Simulation summary

Crystal, System, Method, Mean bond length from Ce to the ligand's O [Å], Mean bond length from Ce to hydroxide [Å], Mean bond length from Ce to water [Å], Number of hydrogen bonds donated to the outer waters, Number of hydrogen bonds accepted from the outer waters
[Ce(NO3)(OH)(H2O)6]⁺ dissolved in water, "tricapped trigonal prismatic, doublet, ligand bound by 2 O; ligand, in any protonation state: nitrate", B3LYP-D4/C-PCM with 12 explicit outer waters, 2.809, 2.361, 2.622, 11, 8